First-principles data

Y<sub>5</sub>SbBi<sub>4</sub>(110) [#87], 13.9 Å thin film; OFR2; work function Φ: 3.94 eV
Ir-Au-Zn compound Ir<sub>2</sub>AuZn<sub>3</sub> [#123], (110) facet, 8.7 Å thin film; LDA; work function Φ: 5.33 eV
Sc-Pt-In compound ScPt<sub>2</sub>In, slab model of the (110) surface, thickness ≈ 9 Å, Mg substituted for the outermost In; PBEsol; work function Φ: 4.04 eV
Zr3N2 [R-3c], (0001) surface, 5.2 Å film; r2SCAN; work function Φ: 4.55 eV
Cu-Al compound Cu<sub>4</sub>Al<sub>3</sub> [#160], (11-20) facet, 4.1 Å thin film; HISS; work function Φ: 4.41 eV
La<sub>2</sub>AsSb(11-20) [#194], 11.0 Å thin film; WC; work function Φ: 3.14 eV
LaSnO (lanthanum tin oxide), slab model of the (100) surface, around 10 Å in thickness, indices relative to the ordered structure's axes; rev-vdW-DF2; work function Φ: 2.83 eV
Mg-Ag-Cu compound MgAgCu [#129], (100) facet, 7.6 Å thin film; r2SCAN+SOC; work function Φ: 3.88 eV
Pt<sub>8</sub>Sb (platinum antimonide) [#139], (110) facet, 11.9 Å thin film; SCAN+rVV10; work function Φ: 5.77 eV
In-Sn compound InSn<sub>3</sub> [#187], (11-20) facet, 6.6 Å thin film; r2SCAN; work function Φ: 4.19 eV
CdIn2GeAs4 [I-42m], (100) surface, 12.0 Å film; PBEsol; work function Φ: 3.97 eV
Rh-Pt compound Rh<sub>4</sub>Pt<sub>5</sub> [#139], (110) facet, 11.6 Å thin film; HSE06; work function Φ: 5.55 eV
MgRuIrGe (magnesium ruthenium iridium germanide) [#216], (110) facet, 4.3 Å thin film; WC; work function Φ: 4.26 eV
Ti-V compound Ti<sub>5</sub>V<sub>7</sub> [#164], (10-10) facet, 4.3 Å thin film; HSE12s; work function Φ: 4.07 eV
CaMgBi [I4/mmm], (100) surface, 6.8 Å film; LDA; work function Φ: 3.29 eV
Mn(0001) [#194], 9.9 Å thin film; HSE06; work function Φ: 5.33 eV [observed: Mn (I-43m): work function = 4.1 eV (photoelectric)]
In3Ga2Te5 [I4/mmm], (100) surface, 8.6 Å film; r2SCAN; work function Φ: 4.63 eV
Ra<sub>2</sub>LuMoO<sub>6</sub> (radium lutetium molybdenum oxide) [#225], (110) facet, 11.8 Å thin film; PBEsol; work function Φ: 2.96 eV
Rh-Cu compound Rh<sub>8</sub>Cu [#139], (110) facet, 5.6 Å thin film; r2SCAN+SOC; work function Φ: 4.97 eV
Ta-W compound Ta<sub>5</sub>W<sub>4</sub> [#139], (110) facet, 13.7 Å thin film; HSE06; work function Φ: 4.98 eV
Sr-Ni compound Sr<sub>2</sub>Ni<sub>3</sub> [#164], (10-10) facet, 3.5 Å thin film; PBEsol; work function Φ: 3.23 eV
Co-Sn compound CoSn<sub>2</sub>, slab model of the (100) surface, thickness ≈ 13 Å, Ge substituted for the outermost Sn; HSE06; work function Φ: 4.63 eV
SnCdAsSb(11-20) [#160], 6.7 Å thin film; PBEsol (remark: doubtful); work function Φ: 4.85 eV
SrAgCu<sub>2</sub>Sb<sub>2</sub> (strontium silver copper antimonide) [#164], (10-10) facet, 11.4 Å thin film; PBEsol; work function Φ: 4.49 eV
TiPdGe (titanium palladium germanide) [#186], (11-20) facet, 4.2 Å thin film; TM; work function Φ: 4.51 eV
Ba-Y-Ru compound BaY<sub>3</sub>Ru [#51], (001) facet, 19.9 Å thin film; BLYP; work function Φ: 0.94 eV
Sr3PtGa3Ge2 [P-62m], (10-10) surface, 6.2 Å film; r2SCAN; work function Φ: 2.98 eV
YS, (001) film, about 11 Å thick, with Lu for the outermost Y; HSE06 (remark: doubtful: this k-mesh is coarse for a metal); work function Φ: 2.11 eV
Sr-Mg-Sn compound SrMgSn [#62], (100) facet, 8.1 Å thin film; PBEsol; work function Φ: 4.07 eV
Al<sub>2</sub>BAs<sub>3</sub>(100) [#119], 5.6 Å thin film; LDA (remark: doubtful); work function Φ: 5.27 eV
Ca-Mg-In compound CaMgIn [#129], (100) facet, 13.3 Å thin film; r2SCAN+SOC; work function Φ: 3.27 eV
Zr3CP [Cmcm], (100) surface, 5.2 Å film; r2SCAN; work function Φ: 3.44 eV